Calculated properties

Ca$_2$Mg$_3$H$_{10}$ (#12) / r2SCAN shifted to the HSE06 gap / energy at which direct absorption first reaches 1 per micrometre 3.98 eV / calculated onset–gap separation (E$_{onset}$ − E$_{gap}$) 0.48 eV / energy at which direct absorption first reaches 10 per micrometre 4.54 eV / α$_{direct}$ at λ = 589 nm 0.00 per μm / theoretical maximum power conversion efficiency of a 0.5 μm thick solar cell from direct absorption 0.1 %
SrPb$_2$SnCl$_8$ (#47) / r2SCAN shifted to the HSE06 gap+SOC / energy at which direct absorption first reaches 1 per micrometre 4.21 eV / calculated onset–gap separation (E$_{onset}$ − E$_{gap}$) 0.78 eV / energy at which direct absorption first reaches 10 per micrometre 4.56 eV / α$_{direct}$ at λ = 589 nm 0.00 per μm / theoretical maximum power conversion efficiency of a 0.5 μm thick solar cell from direct absorption 0.1 %
ZnSbBO5 (C2/c) / r2SCAN shifted to the HSE06 gap / energy at which direct absorption first reaches 1 per micrometre 5.33 eV / calculated onset–gap separation (E$_{onset}$ − E$_{gap}$) 0.93 eV / energy at which direct absorption first reaches 10 per micrometre 6.01 eV / α$_{direct}$ at λ = 589 nm 0.00 per μm / theoretical maximum power conversion efficiency of a 0.5 μm thick solar cell from direct absorption 0.0 %
CuMg$_{30}$AlO$_{32}$ (#123) / r2SCAN shifted to the HSE06 gap / energy at which direct absorption first reaches 1 per micrometre 5.88 eV / calculated onset–gap separation (E$_{onset}$ − E$_{gap}$) 2.45 eV / energy at which direct absorption first reaches 10 per micrometre 7.40 eV / α$_{direct}$ at λ = 589 nm 0.00 per μm / theoretical maximum power conversion efficiency of a 0.5 μm thick solar cell from direct absorption 0.0 %
Cs$_3$ScV$_2$O$_8$ (#164) / r2SCAN shifted to the HSE06 gap / energy at which direct absorption first reaches 1 per micrometre 4.84 eV / calculated onset–gap separation (E$_{onset}$ − E$_{gap}$) 0.14 eV / energy at which direct absorption first reaches 10 per micrometre 5.16 eV / α$_{direct}$ at λ = 589 nm 0.00 per μm / theoretical maximum power conversion efficiency of a 0.5 μm thick solar cell from direct absorption 0.0 %
C$_6$H$_6$ONBr (#4) / r2SCAN+rVV10 shifted to the HSE06 gap / energy at which direct absorption first reaches 1 per micrometre 4.79 eV / calculated onset–gap separation (E$_{onset}$ − E$_{gap}$) 0.03 eV / energy at which direct absorption first reaches 10 per micrometre 4.84 eV / α$_{direct}$ at λ = 589 nm 0.00 per μm / theoretical maximum power conversion efficiency of a 0.5 μm thick solar cell from direct absorption 0.0 %
Yb(H$_2$PO$_2$)$_3$ (#12) / r2SCAN+rVV10 shifted to the HSE06 gap / energy at which direct absorption first reaches 1 per micrometre 4.98 eV / calculated onset–gap separation (E$_{onset}$ − E$_{gap}$) 0.17 eV / energy at which direct absorption first reaches 10 per micrometre 10.25 eV / α$_{direct}$ at λ = 589 nm 0.00 per μm / theoretical maximum power conversion efficiency of a 0.5 μm thick solar cell from direct absorption 0.0 %
NaSn2SbCl8 (P2/m) / r2SCAN+rVV10 shifted to the HSE06 gap / energy at which direct absorption first reaches 1 per micrometre 3.12 eV / calculated onset–gap separation (E$_{onset}$ − E$_{gap}$) 0.47 eV / energy at which direct absorption first reaches 10 per micrometre 3.31 eV / α$_{direct}$ at λ = 589 nm 0.00 per μm / theoretical maximum power conversion efficiency of a 0.5 μm thick solar cell from direct absorption 2.8 %
K$_2$AgGeBr$_5$ (#36) / r2SCAN+rVV10 shifted to the HSE06 gap / energy at which direct absorption first reaches 1 per micrometre 3.63 eV / calculated onset–gap separation (E$_{onset}$ − E$_{gap}$) 0.68 eV / energy at which direct absorption first reaches 10 per micrometre 4.41 eV / α$_{direct}$ at λ = 589 nm 0.00 per μm / theoretical maximum power conversion efficiency of a 0.5 μm thick solar cell from direct absorption 0.8 %
ferroelastic Pb$_3$(PO$_4$)$_2$ / r2SCAN shifted to the HSE06 gap+SOC / energy at which direct absorption first reaches 1 per micrometre 4.56 eV / calculated onset–gap separation (E$_{onset}$ − E$_{gap}$) 0.17 eV / energy at which direct absorption first reaches 10 per micrometre 5.17 eV / α$_{direct}$ at λ = 589 nm 0.00 per μm / theoretical maximum power conversion efficiency of a 0.5 μm thick solar cell from direct absorption 0.0 %
ZnS (#156) / r2SCAN shifted to the HSE06 gap / energy at which direct absorption first reaches 1 per micrometre 3.40 eV / calculated onset–gap separation (E$_{onset}$ − E$_{gap}$) 0.03 eV / energy at which direct absorption first reaches 10 per micrometre 4.56 eV / α$_{direct}$ at λ = 589 nm 0.00 per μm / theoretical maximum power conversion efficiency of a 0.5 μm thick solar cell from direct absorption 1.6 %
CaTi3O7 (Pnma) / r2SCAN shifted to the HSE06 gap / energy at which direct absorption first reaches 1 per micrometre 4.66 eV / calculated onset–gap separation (E$_{onset}$ − E$_{gap}$) 0.02 eV / energy at which direct absorption first reaches 10 per micrometre 5.95 eV / α$_{direct}$ at λ = 589 nm 0.00 per μm / theoretical maximum power conversion efficiency of a 0.5 μm thick solar cell from direct absorption 0.0 %
RbSrBrCl2 (P4/mbm) / r2SCAN+rVV10 shifted to the HSE06 gap / energy at which direct absorption first reaches 1 per micrometre 6.16 eV / calculated onset–gap separation (E$_{onset}$ − E$_{gap}$) 0.16 eV / energy at which direct absorption first reaches 10 per micrometre 7.04 eV / α$_{direct}$ at λ = 589 nm 0.00 per μm / theoretical maximum power conversion efficiency of a 0.5 μm thick solar cell from direct absorption 0.0 %
Rb2Pu(BO3)2 (R-3m) / r2SCAN shifted to the HSE06 gap / energy at which direct absorption first reaches 1 per micrometre 3.32 eV / calculated onset–gap separation (E$_{onset}$ − E$_{gap}$) 0.52 eV / energy at which direct absorption first reaches 10 per micrometre 5.00 eV / α$_{direct}$ at λ = 589 nm 0.00 per μm / theoretical maximum power conversion efficiency of a 0.5 μm thick solar cell from direct absorption 1.9 %
CsAgYBr5 (C2/c) / r2SCAN+rVV10 shifted to the HSE06 gap / energy at which direct absorption first reaches 1 per micrometre 4.41 eV / calculated onset–gap separation (E$_{onset}$ − E$_{gap}$) 0.26 eV / energy at which direct absorption first reaches 10 per micrometre 4.80 eV / α$_{direct}$ at λ = 589 nm 0.00 per μm / theoretical maximum power conversion efficiency of a 0.5 μm thick solar cell from direct absorption 0.0 %
Na2BeSiO4 (P21/c) / r2SCAN shifted to the HSE06 gap / energy at which direct absorption first reaches 1 per micrometre 6.96 eV / calculated onset–gap separation (E$_{onset}$ − E$_{gap}$) 0.44 eV / energy at which direct absorption first reaches 10 per micrometre 7.79 eV / α$_{direct}$ at λ = 589 nm 0.00 per μm / theoretical maximum power conversion efficiency of a 0.5 μm thick solar cell from direct absorption 0.0 %